First-principles data

| Crystal | Space group | Case | Functional | Result |
|---|---|---|---|---|
| wurtzite AlN | #186 | Va(Al)–Sc(Al) pair, charge -1, spin 1, about Cs symmetry, nucleus: Al with 4 N at 1.87 to 1.90 Å, 1.87 Å from the atom with the most spin, mean of 2 alike | r2SCAN on HSE06 geometries | ²⁷Al quadrupolar coupling constant 3.38 MHz; spin-up minus spin-down electron count in the atom's Voronoi cell -0.002 electrons |
| α-Al₂O₃ | - | Va(Al)–Ga(Al) pair, charge -1, spin 1, about C1 symmetry, nucleus: Al with 6 O at 1.83 to 1.96 Å, 1.87 Å from the atom with the most spin | HSE06 | ²⁷Al quadrupolar coupling constant -2.01 MHz; EFG asymmetry (Vxx − Vyy)/Vzz 0.50; spin-up minus spin-down electron count in the atom's Voronoi cell -0.007 electrons; spin-up minus spin-down s occupation in the atom's PAW sphere -0.003 electrons; net p-electron spin within the atom's projector augmented-wave sphere -0.005 electrons; integrated d spin density inside the atomic PAW sphere -0.001 electrons |